First-principles data

With anisotropic Eliashberg theory in r²SCAN, we obtain for trigonal ordered Ba₀.₇₅Sr₀.₂₅Si₂ (space group P3̄m1) (spin-orbit: if heavy) an anisotropic Eliashberg Tc with the r2SCAN functional (incl. SOC correction, if any) of 0.0 K.